Calculated properties

monoclinic Sn2TiS4Te2 (Cm); PBEsol+DMFT; largest local d moment surviving at long times in the paramagnet: 0.052 μ_B; max. instantaneous d moment: 1.445 μ_B; quasiparticle mass enhancement factor m*/m_b: 1.025
rhombohedral LuLiTe2 (R-3m); mBEEF; electron effective mass m*: 0.41 m_e